| Formula | Symmetry | Case | Functional | Remark | Result |
|---|---|---|---|---|---|
| 3-atom Ag cluster on α-SiO$_2$(101) (cristobalite) with a surface F density of 4.9 nm⁻² | - | minimum-energy surface-parallel geometry | r²SCAN+rVV10 | - | smallest Ag-Ag separation within the cluster 2.58 Å; nearest-neighbor distance to a surface F atom 2.65 Å; q$_B$(cluster) 0.11 e; cluster net spin magnetic moment from Hirshfeld analysis 0.9 μ_B; adhesion energy relative to the free cluster frozen in its supported geometry (positive = bound) 0.59 eV |
| gas-phase reaction PbCl3 → PbCl2 + Cl | - | - | ωB97M-V//PBE0-D3(BJ) | - | enthalpy of bond dissociation at 298 K 105.1 kJ mol⁻¹; ΔG$_{rxn}$ at 298 K and 1 bar 70 kJ mol⁻¹; ΔG$_{rxn}$ at 500 K and 1 bar 44 kJ mol⁻¹; ΔG$_{rxn}$ at 700 K and 1 bar 18 kJ mol⁻¹ |
| tetragonal strontium palladium germanide SrPd$_2$Ge$_2$ | I4/mmm | geometry optimized at the r²SCAN level | r²SCAN + spin-orbit coupling + Boltzmann transport with a constant relaxation time | the same calculation in r2SCAN missed its lab check on Hall coefficients for a constant mean free path | initial slope dρ_H/dB of the ordinary Hall resistivity for B ∥ a at 295 K (negative if electron-like) 1.77 ×10⁻¹⁰ m³/C; low-field ordinary Hall coefficient R$_H$ at 295 K for B ∥ c -0.094 ×10⁻¹⁰ m³/C; direction-averaged ordinary low-field Hall coefficient R$_H$ at 295 K (negative for electrons) 1.15 ×10⁻¹⁰ m³/C |
| interstitial O$_2$ in low-density a-InGaZnO$_4$ (5.24 g/cm³) | - | next to a void, where at charge 0 it settles as molecular O$_2$ in the triplet state, both O atoms lacking bonds to metal cations | r2SCAN | a learned potential made the glass; not checked against measurements, and a related check on crystals missed; one site in one model; includes a lasting rearrangement of the glass | (-1/0) thermodynamic transition level below the conduction band edge 0.23 eV |
| polar o-Hf$_{0.5}$Zr$_{0.5}$O$_2$ with 6.25% of the cations replaced by Gd and 1.56% of the O sites left vacant as compensation | - | (111) film, +3% biaxial strain, Hf$_{15}$Zr$_{15}$Gd$_2$O$_{63}$ SQS cell, single domain, axis 1 = long axis, axis 3 ∥ P (fluorite reference) | LDA | not checked against measurements | clamped-film piezoelectric coefficient d$_{33}$,f along the film normal 2.30 pm/V |
| bond scission in Ti(CH$_3$)Cl$_3$* giving TiCl$_3$* and CH$_3$* on C49-TiSi$_2$(021) terminated by Si atoms (lattice constants a < c < b) | - | - | RPBE//rev-vdW-DF2 | this method puts whole depositions too far uphill; the surface itself rearranges | Δ$_r$E for separately adsorbed species -0.97 eV |
| Ti(CH$_3$)Br$_3$(ads) → TiBr$_3$(ads) + CH$_3$(ads) on Al$_3$Ti(110) with Al termination | - | - | rev-vdW-DF2 | this method puts whole depositions too far uphill; the program warned about an electronic state | Δ$_r$E for separately adsorbed species 0.28 eV |
| near-interface Si vacancy in SiO$_2$/Si$_{0.75}$Ge$_{0.25}$(001) with the Si$_{0.75}$Ge$_{0.25}$ strained to match Si | - | 3.3 Å into the Si0.75Ge0.25 from interface 2, at a site bonded to 1 Ge + 3 Si, Fermi level at the VBM of Si0.75Ge0.25, against Si | HISS | one site in one model; a nearby site is lower; a lower state of another sort isn't counted; not converged with the cell's size; not checked against measurements | defect formation energy in charge state +1 3.71 eV |
| neutral Ti atom interacting with a neutral Ta atom in vacuum | - | best candidate found for the electronic ground state | scalar-relativistic r²SCAN | - | splitting between the two lowest-energy electron configurations found (R = 0.8 Å) 0.87 eV; splitting between the two lowest-energy electron configurations found (R = 1.1 Å) 0.16 eV; splitting between the two lowest-energy electron configurations found (R = 1.2 Å) 0.66 eV; splitting between the two lowest-energy electron configurations found (R = 1.4 Å) 0.55 eV; splitting between the two lowest-energy electron configurations found (R = 1.5 Å) 0.08 eV; splitting between the two lowest-energy electron configurations found (R = 1.6 Å) 0.48 eV |
| cubic BN | F-43m | O$_{i}$, net charge +1, 1 unpaired e⁻, 1E20 defects/cc, free-carrier scattering omitted | r²SCAN + T-matrix and Boltzmann transport | this method missed its lab check on dopants that give free carriers; the defect's scattering is probably a little low; leaves out scattering by the defect's spin or reorientation | k$_L$ (T = 200 K) 872 W/m-K; k$_L$ (T = 400 K) 343 W/m-K; k$_L$ (T = 600 K) 269 W/m-K |
| gaseous GeMe2(SiMe3) | - | name: dimethyl(trimethylsilyl)germanium | ωB97M-V//ωB97X-D3(BJ) | not checked against measurements | adiabatic electron affinity (AEA) 1.37 eV |
| aqueous [Ti(NH3)(H2O)5]³⁺ | - | octahedral, doublet | ωB97M-V/SMD//B3LYP-D4 with 12 explicit outer waters | - | sum of IAO charges on the outer-shell water molecules 0.78 e |
| scission of AlCl2I* into AlCl2* and I* on γ-TiAl(110) terminated by Al | - | - | harmonic transition-state theory on r²SCAN+rVV10//rev-vdW-DF2 | the same calculation in rev-vdW-DF2 missed its lab check on barriers; the saddle is mainly another motion than the bond's breaking; the slab's lower magnetic state isn't used | log10 of the forward rate coefficient in s⁻¹ at 200 °C 11.3; log10 of the forward rate coefficient in s⁻¹ at 300 °C 11.5; log10 of the forward rate coefficient in s⁻¹ at 400 °C 11.6; lg(k$_{rev}$/s⁻¹) at 300 °C, site-normalised, unit coverages 11.3; log10 of the reaction probability per gas-surface collision at 300 °C 0.0 |
| gaseous SeBr(NH2) | - | name: amidobromoselenium | binary-encounter-Bethe (BEB) theory on Hartree-Fock orbitals with an ωB97M-V threshold | not checked against measurements | σ$_{max}$ (total electron-impact ionization) 10.5 Å²; electron impact energy at maximum σ$_{ion}$ 64 eV |
| clean p(2×2) Si(100) with tilted (buckled) surface dimers and adsorbed CF | - | not dissociated, surface concentration 0.85E14 cm-2 | r²SCAN+rVV10 | at best metastable, as a reacted form is lower in r2SCAN+rVV10 | shortest C_ads–Si_surf bond distance 1.83 Å; largest C-F bond length change upon adsorption 0.053 Å |
| SiHCl3 adsorbed on Si/Ti-terminated Ti5Si3(0001) | - | - | r²SCAN+rVV10//rev-vdW-DF2 | the same calculation in rev-vdW-DF2 missed its lab check; run without spin, with rev-vdW-DF2's change with spin added; the program warned about an electronic state | adsorption energy (negative values indicate binding) -2.68 eV; formation energy w.r.t. HCl(g) + SiH$_4$(g) + H$_2$(g) -5.22 eV |
| Si at the coincidence interface of Mo(110) with bcc Ta(110) | - | substituting on the most compressed Mo site, one solute atom per 0.63 nm², matched at 9:8 surface cells, rotated by 19.5°, Ta strained by 1.1% and 1.1% | r2SCAN | not checked against measurements; an idealized interface, with no sites tried inside the Ta; an atom of the conductor has entered the other material | ΔE$_{seg}$ (bulk Mo substitutional reference, negative = exothermic segregation) 0.03 eV |
| zincblende Ge$_{0.5}$Si$_{0.5}$ | - | In$_{Si}$ | r²SCAN with HSE06 band edges | this method missed its lab check | (-1/0) thermodynamic transition level above the valence band edge 0.15 eV; (-1/0) thermodynamic transition level below the conduction band edge 0.94 eV |
| SiO2 on Si(001) | - | Si atom (bonded to 4 O at 1.57 to 1.66 Å; bonded to the added O; 3.2 Å into the amorphous SiO2 from the interface) at a Si dangling bond (backed by three O) with added O (charge -1; 3.0 Å into the amorphous SiO2 from the interface) in a stack | PBEsol ΔSCF on HSE06 geometries | atoms' shifts narrowly missed their lab check; one small model of the interface; a bond of the stack has broken; the frozen core made Si's shifts 12% too large in test molecules | defect-induced shift in the Si 2p binding energy of the same atom -0.79 eV; initial-state part of the defect-induced Si 2p BE shift (same atom, with vs. without the defect) -0.85 eV; final-state (screening) contribution to the Si 2p binding energy shift relative to the same atom in the defect-free structure 0.06 eV |
| tetragonal platinum antimonide Pt$_3$Sb | I4/mmm | geometry optimized at the r²SCAN level | r²SCAN + Boltzmann transport with a constant mean free path | this method missed its lab check; so anisotropic that a polycrystal's value can lie far from the mean | apparent carrier density 1/(e·abs(⟨R$_H$⟩)) at 295 K 0.415 ×10²² cm⁻³; ratio of Hall mobility to mean free path (in nm) at 295 K 2.81 cm² V⁻¹ s⁻¹ |
| zinc-blende InP | F-43m | Fe on In's site, neutral, 5 unpaired electrons | r2SCAN | - | Fe self-force constant (same in all directions) 8.4 eV/Å² |
| splitting of a free NHF2 molecule into neutral NF2 and H fragments | - | - | ωB97M-V//ωB97X-D3(BJ) | not checked against measurements | energy required to break the bond at T = 0 K 3.09 eV |
| first intermediate in the aqueous cleavage of the Si-O bond of Si(OSiH3)2(SiH3)-OSiH3 (a cluster model of silicon's native oxide) by HF with H3O⁺ | - | 3 further explicit waters, etchant at 1 mol/L, its parts already together, associative path; at this point: adduct | B3LYP-D4/C-PCM | - | silicon–oxygen separation along the bond to the leaving group 1.672 Å; d(Si–F) of the new bond 1.687 Å; entering group–reaction centre–leaving group bond angle 95 deg |
| neutral F atom interacting with a neutral Ru atom in vacuum | - | lowest state found, referenced to the free atoms | scalar-relativistic Hartree-Fock | not checked against measurements | E$_{int}$ at R = 0.5 Å 793.3 eV; E$_{int}$ at R = 0.6 Å 427.2 eV; E$_{int}$ at R = 0.7 Å 234.7 eV; E$_{int}$ at R = 0.8 Å 134.9 eV; E$_{int}$ at R = 0.9 Å 81.30 eV; E$_{int}$ at R = 1 Å 50.39 eV |
| the gas-phase insertion SiH2Cl2 + SiCl2 → SiHCl2SiHCl2 | - | - | transition-state theory with Eckart tunneling on r²SCAN-D4//ωB97X-D3(BJ) | the same calculation in ωB97M-V missed its lab check on rates; may be far slower at low pressure | log10 of the high-pressure-limit rate constant (cm³ molecule⁻¹ s⁻¹) at 100 °C -20.9; log10 of the high-pressure-limit rate constant (cm³ molecule⁻¹ s⁻¹) at 200 °C -19.5; log10 of the high-pressure-limit rate constant (cm³ molecule⁻¹ s⁻¹) at 300 °C -18.6; log10 of the high-pressure-limit rate constant (cm³ molecule⁻¹ s⁻¹) at 400 °C -17.9 |
| Σ61 (11 1 0)[001] symmetric tilt grain boundary in bcc W | - | - | r²SCAN + Landauer transport | this method missed its lab check; may not be converged | resistance-area product 0.470 fΩ m²; mean electron reflectivity 29.3 %; Landauer G/A 0.6236 ×10¹⁵ S/m² |
| p(2×1)-O/Mo(110) (0.5 ML, threefold hollow) | - | surface Mo atom (bonded to O and 10 Mo, and to 2 O of the adsorbate; 1.1 Å below the adsorbate-free surface's top heavy atom; one of 3 alike) beside intact adsorbed RuO4, areal coverage of 0.89 per square nanometer | r²SCAN+rVV10 | partly dissociated, with a bond stretched by over 18%; at best metastable, as a reacted form is lower; a bond of the surface opens | interatomic distance between bonded Mo and O atoms 2.08 Å; lower end of the Mo–Mo bond-length range 2.71 Å; longest Mo–Mo bond length 3.19 Å; shortest Mo(surface)–O(adsorbate) bond length 2.05 Å; longest Mo–O bond length to the adsorbate 2.18 Å |
| pristine (100) surface of TiN | - | reaction Mo(NtBu)2(NMe2)2 → Mo(NtBu)2(NMe2)* + NMe2* (Mo(NtBu)2(NMe2)2 = bis(tert-butylimido)bis(dimethylamido)molybdenum) at a full inhibitor layer of butylphosphonic acid (bound by BuPO3H2 → PC4H10O3* + ½ H2; 5.6 per nm²), less one molecule per cell,, in-plane cell area 1.78 nm² | r²SCAN+rVV10 | not checked against measurements; from a constrained structure, not a true saddle | transition-state energy relative to the separated reactants 6.08 eV; barrier height measured from the adsorbed state 6.79 eV; ΔE‡ shift of the TS level by the inhibitor (inhibited − uninhibited, best site on each) 9.10 eV |
| free-standing ZrO$_2$ slab (parent phase: polar orthorhombic Pca21, orientation: (011), cation layers: 16) | - | bare slab, polar direction along c, face labels follow the polarization of the bulk-truncated structure | r²SCAN+rVV10 | not checked against measurements; the film left that phase as it relaxed, and what it became depends on the search | effective coordination number CN_eff for cation plane 13, starting from the surface with positive polarization charge 6.4; effective coordination number CN_eff for cation plane 14, starting from the surface with positive polarization charge 6.2; effective coordination number CN_eff for cation plane 15, starting from the surface with positive polarization charge 6.5; effective coordination number CN_eff for cation plane 16, starting from the surface with positive polarization charge 5.6 |
| Ru(dmbd)(CO)3 adsorbed on Ru/Si-terminated CsCl-type RuSi(110) | - | dmbd: 2,3-dimethylbutadiene | optB88-vdW//rev-vdW-DF2 | the same calculation in rev-vdW-DF2 missed its lab check on binding energies | harmonic Gibbs free energy of adsorption at 10 Pa and 200 °C 0.45 eV; harmonic Gibbs free energy of adsorption at 10 Pa and 300 °C 0.73 eV; harmonic Gibbs free energy of adsorption at 10 Pa and 400 °C 1.00 eV |
| α-In$_2$Se$_3$-type Ga$_2$S$_3$ monolayer | - | with +4% biaxial strain applied, after relaxing an initially polar structure, 4-fold metal sites below 6-fold metal sites | r²SCAN+rVV10 | not checked against measurements | closest Ga–S contact around 4-coordinate Ga 2.20 Å; largest Ga-S separation within the 4-atom coordination shell of Ga 2.37 Å; closest Ga–S contact around 6-coordinate Ga 2.41 Å; largest Ga-S separation within the 6-atom coordination shell of Ga 2.64 Å |
| 3C-SiC | F-43m | Zn$_{Si}$, charge state 0, 2 unpaired spins | r2SCAN | rough, as its spin state depends on the k-points | Zn displacement from the ideal lattice site 0.06 Å |